an O vacancy near the interface of amorphous Al2O3 on monolayer WSe2, 5.8 Å into the amorphous Al2O3 from interface 1, at a site bonded to 4 Al by HSE06+D3(BJ) (remark: one site in one model) => net spin polarization N↑ − N↓ in charge state +1 1 μ_B, shortest distance between Al atoms on opposite sides of the vacancy, charge state +1 2.96 angstrom, peak single-atom spin from Hirshfeld population analysis, on Al, in the +1 charge state 0.24 μ_B
transition state for F diffusion into Al-terminated NiAl(100), 10.6 fluorine adatoms per square nanometer (7 per cell), all left on the surface but the most weakly bound, which is between its best surface site and its best buried site no deeper than 2.15 Å by rev-vdW-DF2 (remark: rough, as the saddle is mainly a motion of other atoms; the saddle leads to a state with a displaced host atom) => F vib. freq. (fixed host, lower of 2 modes ⊥ to path) 226 cm^-1, F vibrational frequency (higher of two transverse modes, frozen lattice) 475 cm^-1